compound	symmetry	case	functional	result
PtPdNi₂Si₄	Pm, No. 6	+2.4% (100) biaxial strain, out-of-plane dimension fixed	DFT (PBE)	density of states N(E) averaged over approximately EF ± 0.4 eV 0.303 states/eV per atom
PtHgIn	R3m, No. 160	-	DFT (r2SCAN)	density of states N(E) averaged over approximately EF ± 0.4 eV 0.390 states/eV per atom; energy difference ΔE with respect to the P3m1 arrangement having 67% dissimilar-atom pairs -7.715 meV per atom
Os2B3C	Pmn21	at 8 GPa	DFT (PBEsol)	density of states N(E) averaged over approximately EF ± 0.4 eV 0.353 states/eV per atom
MoW₂S₉	Cmmm, No. 65	2 GPa	GFN1-xTB (tight binding)	density of states N(E) averaged over approximately EF ± 0.4 eV 0.309 states/eV per atom